- CaBiAsO6 [P312]: SevenNet-0 (machine-learned potential) (remark: without LO-TO splitting) highest-frequency Γ mode without LO–TO splitting 610 cm⁻¹
- Pd6Ge2Si [P-62m, hexagonal]: PET-OMat-S (machine-learned potential) (remark: without LO-TO splitting) highest-frequency Γ mode without LO–TO splitting 343 cm⁻¹
- Cu12Ga3Ge [Fmm2, orthorhombic], +1% isotropic strain within the (100) plane: r2SCAN electronic density of states near the Fermi level (within about 0.4 eV) 0.291 states/eV per atom, elastic strain energy 1.946 meV per atom, mean biaxial stress (tension positive) 2.592 GPa
- Hg4Zn4SeSTe6 [P1], +3.6% biaxial strain in the (001) plane: PET-OMat-S (machine-learned potential) volume 32.3 A^3/atom
- γ-TiAl [P4/mmm], +1.5% uniaxial strain along [110]: PBEsol volume 15.8 A^3/atom
- CoRu2Cu [P4/mmm, tetragonal]: SevenNet-0 (machine-learned potential) minimum optical phonon frequency ω_min at the Γ point (imaginary modes negative) 55.79 cm⁻¹
- NbTi2Si2C5 [P3m1, trigonal]: r2SCAN calculated Eg 0.00 eV
- monoclinic aluminum orthoniobate, uniaxial strain ε = -0.75% along [010]: DD-PBE0 calculated Eg 6.08 eV
- Sc4In3N7 [I4/mmm], at 12 GPa: r2SCAN onset energy of strong light absorption (abs. coeff. 10/μm) 3.117 eV, spectral reflectance at 589 nm 26.66 %, refractive index n (λ = 589 nm) 3.115, refractive index n (λ = 193 nm) 2.341, extinction coefficient at 193 nm 1.685
- Pb5SnSe3S3 [P4/mmm, tetragonal]: PBEsol single-crystal elastic constant C44 17.18 GPa, Poisson's ratio (Voigt–Reuss–Hill average) 0.273, polycrystalline longitudinal elastic wave velocity vl 3.553 km/s, speed of sound (shear waves, polycrystal) 1.986 km/s, θD from the mean sound velocity 220.1 K
- aluminum monophosphide [P63/mmc, hexagonal]: LDA formation energy -0.36 eV per atom; vs expt.: AlP (F-43m): formation enthalpy = -166.5 kJ/mol (single crystal, 298 K)
- In3Al3As4P2 [Cm], at 0.5 GPa: PET-MAD-S 1.6 (machine-learned potential) volume 24.5 A^3/atom
- WNi2Si3 [Pmc21, orthorhombic], +1.5% isotropic strain within the (100) plane: PBEsol+DMFT calculated Eg 0.00 eV
- Hf2Pt2Se5Te3 [Pm]: rev-vdW-DF2 electronic density of states near the Fermi level (within about 0.4 eV) 0.272 states/eV per atom
- CsCaSbCl6 [P312, trigonal], +0.5% isotropic strain within the (0001) plane: HSE06 ε⊥ (normal to the (0001) plane) -0.689 %
- W2RuNi [P4/mmm, tetragonal]: PET-OMat-S (machine-learned potential) volume 14.2 A^3/atom
- Ir3Ni2Cu [P3m1, trigonal]: TM (remark: doubtful: it includes the strain energy of another functional's geometry) formation energy 0.11 eV per atom
- Nb3MoAl2C2 [P3m1, trigonal]: r2SCAN formation energy -0.52 eV per atom
- C18H12Br4 [P-1, triclinic]: rVV10 volume 12.5 A^3/atom
- Nb2CrB6 [P6/mmm, hexagonal], in the V2CrB6 lattice: r²SCAN+SOC electronic density of states near the Fermi level (within about 0.2 eV) 0.256 states/eV per atom, highest spin moment of any atom 1.723 μ_B, magnitude of the largest atomic orbital magnetic moment 0.001 μ_B
- Ta4Ga3Al [Pmm2, orthorhombic], uniaxial strain ε = +1.5% along [001]: r2SCAN maximum first-shell Ga–neighbour separation r_max 2.964 angstrom, mean transverse strain ε_trans -0.397 %
- TaNi2Al2Ge [I4/mmm, tetragonal]: HISS+SOC electronic density of states near the Fermi level (within about 0.4 eV) 0.185 states/eV per atom
- P2Te3 [C2/m, monoclinic]: LDA volume 25.2 A^3/atom
- dizirconium silicide [P4/nmm, tetragonal]: rMS-RPBEl electronic density of states near the Fermi level (within about 0.2 eV) 0.641 states/eV per atom